- ReAu5Bi3Sb3As6 (P-3), (10-11) surface: the study of adsorption in HSE06 (starting from r2SCAN's structures) (remark: on one of two sides that nearly tie) HCOO adsorption energy (HSE06) -0.89 eV, E_ads(COOH) − E_ads(HCOO) (HSE06) 0.37 eV